Simulation summary

We ran r²SCAN+rVV10 on the reaction OH* + aniline → NHPh* + H2O on amorphous Si2N2O with 1.7 NH2, 3.4 OH and 3.4 NH per nm² (1.18 nm² cell) (remark: one patch of a glass that a learned potential made; the slab has a lower form) and found that its atoms-in-molecules (AIM) charge of the reacting Si atom at the transition state is 3.20 e, its atoms-in-molecules (AIM) charge of the reacting O atom at the transition state is -1.35 e, its atoms-in-molecules (AIM) charge of the reacting N atom at the transition state is -1.46 e and its atoms-in-molecules (AIM) charge of the reacting H atom at the transition state is 0.62 e.

We ran r²SCAN+rVV10 on AlMe2Cl adsorbed on bare Si(111), with adatoms and rest atoms (2×2) (coverage 0.65 per nm², intact) (remark: partly dissociated, with a bond stretched by over 18%; at best metastable, as a reacted form is lower in r2SCAN+rVV10) and found that its shortest bond length between an Al atom of the adsorbate and an Si atom of the surface is 2.54 Å, its shortest bond length between an Cl atom of the adsorbate and an Si atom of the surface is 2.25 Å, its largest change in Al–Cl bond distance upon adsorption is 0.440 Å and its largest change in Al–C bond distance upon adsorption is 0.018 Å.

When a TiN(001)/P4mm-BaTiO₃(001)/TiN(001) capacitor under short-circuit boundary conditions (16 cation planes thick, ending in TiO2 below and BaO above, rock-salt TiN strained to fit the film, abrupt single-domain model, polarized toward the top interface) is calculated with PBEsol on r²SCAN+rVV10 geometries (remark: the same calculation in HSE06 missed its lab check; the electrode is strained by up to 6.1%; carriers spilled into the film in r2SCAN+rVV10, so barriers and fields reflect a pinned band edge, not the interface), the n-type Schottky barrier with polarisation pointing away from the interface is -0.05 eV, the electron injection barrier at the electrode to which the polarization points is -0.23 eV, the hole injection barrier at the electrode from which the polarization points away is 1.87 eV and the hole injection barrier at the electrode to which the polarization points is 2.05 eV.

When the Al(Zn)-Oᵢ complex in InGaZnO₄ (indium gallium zinc oxide) (space group P2/m) (Ga and Zn ordered in rows, charge 0, spin 1/2, about C1 symmetry, nucleus: O with 1 Al at 1.79 Å, 1 Ga at 1.82 Å and 1 O at 2.05 Å, part of the defect and with the most spin) is calculated with HSE (remark: this charge is never the stable one), the oxygen-17 hyperfine interaction tensor eigenvalue closest to zero is 24.0 MHz, the ¹⁷O A-tensor eigenvalue of intermediate magnitude is 25.1 MHz, the oxygen-17 hyperfine interaction tensor eigenvalue farthest from zero is -237 MHz and the core-polarisation term of the isotropic ¹⁷O HFCC is 74.3 MHz.

When an O vacancy near the interface of HfO2/SiO2 on Si(001) (2.7 Å into the amorphous SiO2 from interface 2, the first interface of SiO2 with HfO2, at a site bonded to 2 Si) is calculated with HSE (remark: one site in one model; one charge is only metastable; not converged with the cell's size; this method missed its lab check; includes rebonding), the mass-weighted structural difference between the equilibrium geometries in charge states +2 and 0 is 15.8 amu^½ Å.

We ran LAK on Rh₃Ga₅ (space group P1̄) (r2SCAN structure, axes a < b < c) and found that its ⟨vF⟩ is 3.38 ×10⁵ m/s.

We ran ωB97X-D3(BJ) on gaseous MoO2(C2H5)F and found that its magnitude of the dipole moment is 3.00 D.

We ran r²SCAN on HSE06 geometries on the Al(Hf)-Hᵢ complex in monoclinic hafnium(IV) oxide (space group P2₁/c) (charge -1, spin 1/2, about C1 symmetry, nucleus: Hf with 7 O at 2.05 to 2.36 Å and 1 H at 2.56 Å, with the most spin) (remark: hardly checked against measurements for such a metal; this charge is never the stable one; the orbital term is left out, and may be large; the isotropic part lacks core polarization) and found that its A_iso(¹⁷⁷Hf) is -19.5 MHz and its axial hyperfine constant b of hafnium-177 with A∥ = a + 2b is 5.00 MHz.

When an O vacancy in amorphous In-Ga-Zn oxide (In:Ga:Zn = 5:1:6) (mean over samples, Fermi level at the conduction band minimum, against ½O2) is calculated with r²SCAN (remark: a learned potential made the glass; not checked against measurements), the E_f + Em (lowest formation energy, long-range migration barrier), q = +2 is 2.75 eV.

When the reaction Co(C5H5)(CO)* → Co(C5H5)* + CO* (further dissociation; following CoCp(CO)2 → Co(C5H5)(CO)* + CO*; the grafted Co is bonded to three Ir of the surface) on uncovered Ir(111) surface (1.02 nm² cell) is calculated with r²SCAN+rVV10 (remark: not checked against measurements; a structure isn't fully relaxed; other bonds change too; the initial surface has a lower form), the reaction energy is -0.80 eV.

We ran r²SCAN+rVV10 on WSe2 (space group P63/mmc) (2H polytype, in tension along [0001], other stresses relaxed) and found that its energy relative to the unstrained structure at 1% tensile strain is 0.3 meV per atom, its energy relative to the unstrained structure at 2.5% tensile strain is 1.6 meV per atom, its energy relative to the unstrained structure at 5% tensile strain is 5.4 meV per atom, its energy relative to the unstrained structure at 7.5% tensile strain is 10.3 meV per atom, its energy relative to the unstrained structure at 8.8% tensile strain is 13.0 meV per atom and its energy relative to the unstrained structure at 9.4% tensile strain is 14.4 meV per atom.

When the gas-phase dissociative ionization e⁻ + MgCl(OSiMe3) → Mg(OSiMe3) + Cl⁺ + 2 e⁻ is calculated with B2GP-PLYP-D3(BJ)//ωB97X-D3(BJ) (remark: not checked against measurements), the thermochemical threshold at 0 K is 17.59 eV.

When Mo(C6H6)2 adsorbed on a full inhibitor layer of acetic acid (bound by AcOH + OH* → C2H3O2* + H2O; 3.4 per nm²), less one molecule per cell, on amorphous SiO₂ surface with an OH density of 4.1 nm⁻² (1.45 nm² cell) is calculated with optB88-vdW//r²SCAN+rVV10 (remark: not checked against measurements; a structure isn't fully relaxed; one patch of a glass that a learned potential made; the slab has a lower form), the molecular adsorption energy, E(surface + molecule) − E(surface) − E(molecule) is -0.79 eV.

When the gas-phase dissociation Al(iBu)3⁻ → Al(iBu)2 + iBu⁻ is calculated with ωB97M-V//ωB97X-D3(BJ) (remark: not checked against measurements; the ion is at best metastable), the energy of dissociation at 0 K is 3.42 eV.

We ran PBE0-D3(BJ) on gaseous PtBr2 (remark: spin-orbit coupling is treated only roughly) and found that its permanent electric dipole moment is 0.00 D, its HOMO energy, E_HOMO is -8.20 eV, its calculated E_gap (HOMO-LUMO) is 3.15 eV, its E_ZPVE is 4.0 kJ mol⁻¹, its S⦵(298 K) is 304 J/(mol K) and its harmonic frequency of the strongest IR band is 313 1/cm.

We ran one-shot HSE06 on r²SCAN+rVV10 orbitals and geometries on a freestanding (011)-oriented monoclinic Hf₀.₅Zr₀.₅O₂ (P21/c) thin film with a thickness of 12 cation layers (Hf and Zr in alternate planes, bare) (remark: not checked against measurements) and found that its surface energy γ (mean of both faces) is 1.5 J/m² and its energy with respect to the bulk monoclinic (P21/c) phase is 302.1 meV per cation.

We ran LDA on Pca2₁ Hf₀.₅Zr₀.₅O₂ with 3.12% Be on cation sites, compensated by vacancies on 1.56% of O sites ((001) film at 0% biaxial strain, one quasi-random Zr16Hf15BeO63 cell) (remark: not checked against measurements) and found that its calculated bandgap (counting any defect levels) is 3.8 eV.

When the gas-phase ion-pair formation e⁻ + GaH(PH3) → GaH⁻ + PH3⁺ + e⁻ is calculated with ωB97M-V//ωB97X-D3(BJ) (remark: not checked against measurements), the thermochemical threshold at 0 K is 9.98 eV.

We ran ωB97M-V/C-PCM//B3LYP-D4 with no outer waters on the formation of [PtCl₆]²⁻ from [PtCl₅(H₂O)]⁻ and Cl⁻ with loss of H₂O in aqueous solution (remark: the same calculation in ωB97M-V/SMD missed its lab check) and found that its log10 of the association constant at 25 °C is 8.3.

We ran harmonic transition-state theory on r²SCAN+rVV10//rev-vdW-DF2 on the reaction AlH(CH3)2Cl* + CoCl* → AlH(CH3)Cl* + Co(CH3)Cl* on Al/Co-terminated CoAl(110) (remark: the same calculation in rev-vdW-DF2 missed its lab check on barriers; the energy of spin polarization is rev-vdW-DF2's; the program warned about an electronic state; a lower minimum lies just before the saddle; only an estimate, as no saddle converged; the slab's lower magnetic state isn't used; further bonds break past the saddle) and found that its lg(kf/s⁻¹) at 200 °C, site-normalised, unit coverages is 6.7, its lg(kf/s⁻¹) at 300 °C, site-normalised, unit coverages is 7.5 and its lg(kf/s⁻¹) at 400 °C, site-normalised, unit coverages is 8.1.

When the gas-phase dissociative electron attachment e⁻ + ZnHMe → ZnMe⁻ + H is calculated with CCSD(T)//ωB97X-D3(BJ) (remark: not checked against measurements), the thermochemical threshold at 0 K is 2.55 eV.

We ran r²SCAN-D4//ωB97X-D3(BJ) on the gas-phase dissociative electron attachment e⁻ + PO2Cl → PO2 + Cl⁻ (remark: not checked against measurements) and found that its thermochemical threshold at 0 K is -0.14 eV.

When 6H-CaAlSi (r2SCAN structure) is calculated with GGA-PBEsol, the ballistic conductance per unit area across the (0001) plane is 0.200 ×10¹⁵ S/m², the ballistic conductance per unit area across the (101̄0) plane is 0.401 ×10¹⁵ S/m², the ballistic conductance per unit area across the (112̄0) plane is 0.399 ×10¹⁵ S/m² and the ballistic conductance per unit area across the (101̄1) plane is 0.400 ×10¹⁵ S/m².

When a single Mo adatom on Ti(1 ML, pseudomorphic)/Ta(110) is calculated with GGA-PBEsol (remark: the program warned about an electronic state; the added element's arrangement is assumed), the shortest adatom–Ti bond length at the saddle point of the hop with the lowest activation energy is 2.24 Å, the adatom z coordinate at the saddle point of the easiest hop, with the clean surface's topmost atom at z = 0 is 1.64 Å, the Bader charge at the transition state for the most favourable hop is -0.86 e and the size of the adatom's Hirshfeld spin moment at the activated state of the easiest hop is 0.24 Bohr magnetons.

We ran GGA-PBEsol on the 4-formula-unit SrTiO₃ perovskite supercell with 1 Zr substituted for Ti ((001) film clamped to the lattice of SrRuO3, space group P1, pseudocubic axes a ≤ b, single domain at 0 K and fixed strain) (remark: the same calculation in r2SCAN+rVV10 missed its lab check; functionals give different space groups; for one orientation of the dopants; the cell is polar, so this may be a frozen ferroelectric's response; omits the quantum motion that keeps real SrTiO3 non-polar) and found that its ΔD/(ε0 ΔE) normal to the film between E = ±1 MV/cm is 46.3, its induced OOP polarization at 1 MV/cm (dielectrically stiffer sense) is 3.97 μC/cm2 and its dielectric energy storage density under 1 MV/cm perpendicular to the film for the stiffer field sign is 2.00 J/cm³.

When the gas-phase silylation CoCp(CO)2 + SiH4 → Co(SiH3)(CO)2 + CpH is calculated with transition-state theory with Eckart tunneling on r²SCAN-D4//ωB97X-D3(BJ) (remark: not checked against measurements; needs a change of spin, so may be far slower), the log10 of the HPL rate coefficient (cm³ molecule⁻¹ s⁻¹) on the triplet PES at 100 °C is -38.5, the log10 of the HPL rate coefficient (cm³ molecule⁻¹ s⁻¹) on the triplet PES at 200 °C is -31.5, the log10 of the HPL rate coefficient (cm³ molecule⁻¹ s⁻¹) on the triplet PES at 300 °C is -27.1 and the log10 of the HPL rate coefficient (cm³ molecule⁻¹ s⁻¹) on the triplet PES at 400 °C is -24.5.

We ran RPBE//rev-vdW-DF2 on AlH₂/W(110) (remark: the same calculation in rev-vdW-DF2 missed its lab check; some starts fell apart, so it may be short-lived) and found that its ΔEf vs. Al(s) and H₂(g) is -1.29 eV.

We ran r²SCAN on wz-GaN with a cation-site Gd concentration of 4.17% (stress-free, one quasi-random Ga46Gd2N48 cell, uniform polarization reversal through the layered hexagonal structure) and found that its half the switched polarization along c is 130.6 μC/cm2.

We ran RPBE//rev-vdW-DF2 on the reaction CN* → C* + N* on Al-terminated γ-TiAl(110) and found that its barrier height from the adsorbed reactant to the transition state is 0.82 eV.

We ran r²SCAN+rVV10//rev-vdW-DF2 on CH3CHOH adsorbed on Cu(111) (remark: the same calculation in rev-vdW-DF2 missed its lab check) and found that its formation energy referenced to gas-phase CH₄, H₂O and H₂ is 2.32 eV.

We ran r²SCAN on an H atom (of a hydroxyl; nearest O at 0.979 and 1.97 Å; its O has Ga at 1.93 Å (which has 5 O), In at 2.08 Å (6 O)) at interstitial H (charge -1; as a hydroxyl; nearest metals Ga at 2.4 Å, In at 2.7 Å, In at 2.9 Å, Zn at 2.9 Å and In at 3.1 Å) in amorphous In-Ga-Zn-O (In:Ga:Zn = 2:1:1) (remark: such values missed their lab check, which had only other elements; a learned potential made the glass; the structure isn't a minimum in HSE06; it may ionize in a larger cell; metals trap two of the electrons, and in HSE06 such forms are almost never as stable as charge +1; includes a lasting rearrangement of the glass) and found that its ²H QCC (C_Q) is 0.250 MHz and its η (EFG) is 0.10.

When Hᵢ in zinc blende aluminium arsenide (charge +1, Cs but nearly C3v symmetry, local vibrational mode: the 3rd highest of 6) is calculated with r²SCAN (remark: less sure, as it changed much in a smaller cell; may lie within the host's longitudinal optical band), the deuterium isotopic shift Δν in the harmonic approximation (D substituted for the defect H) is -8.7 1/cm and the harmonic isotopic frequency ratio ω_H/ωD (D substituted for the H atom of the defect) is 1.021.